Calculated properties

Calculations on Ir/Al(111) (single adatom, 3% biaxial tensile strain) with r²SCAN+rVV10 (remark: the adatom is metastable, as it's lower once it enters or rearranges the surface; it's partly embedded in the top layer) yield a shortest distance to an Al atom at the most stable adsorption site of 2.30 Å, an adatom height at the lowest-energy site, relative to the outermost atom of the clean surface of 0.66 Å and an abs(ms) of the adatom from Hirshfeld partitioning, lowest-energy adsorption site of 0.00 μB.